Simulation summary

When MoCl5 adsorbed on a full inhibitor layer of acetylacetone (enol) (bound by Hacac → C5H7O2* + ½ H2; 2.5 per nm²) on Ru (0001), bare (1.57 nm² periodic slab model) is calculated with r2SCAN+rVV10 (remark: not checked against measurements; it binds more strongly between the inhibitors; the adsorbed precursor is ionized, so this holds only at about one per cell), the molecular adsorption energy (negative if bound) is -2.03 eV.

When dicarbonyl(methylcyclopentadienyl)(nitrosyl)molybdenum adsorbed on a full inhibitor layer of bis(dimethylamino)dimethylsilane (bound by SiMe2(NMe2)2 → SiC4H12N* + C2H6N*; 1.3 per nm²), less one molecule per cell, on bare W(110) (1.48 nm² cell) is calculated with r2SCAN+rVV10 (remark: not checked against measurements), the molecular adsorption energy (negative if bound) is -4.86 eV.

When tetrakis(dimethylamido)molybdenum adsorbed on a full inhibitor layer of acetylacetone (enol) (bound by Hacac → C5H7O2* + ½ H2; 3.3 per nm²), less one molecule per cell, on Mo (110), bare (1.54 nm² periodic slab model) is calculated with optB88-vdW//r2SCAN+rVV10 (remark: not checked against measurements), the molecular adsorption energy (negative if bound) is -1.13 eV.

We ran HSE06-D3(BJ)//r2SCAN+rVV10 on HfCl4 adsorbed on a full inhibitor layer of butanoic acid (bound by nPrCOOH + NH2* → C4H7O2* + NH3; 4.3 per nm²), less one molecule per cell, on amorphous Si<sub>3</sub>N<sub>4</sub> with surface densities of 4.3 NH<sub>2</sub> and 4.3 NH per nm² (1.16 nm² periodic slab model) (remark: not checked against measurements; one patch of a glass that a learned potential made; the slab has a lower form) and found that its molecular adsorption energy (negative if bound) is -1.60 eV.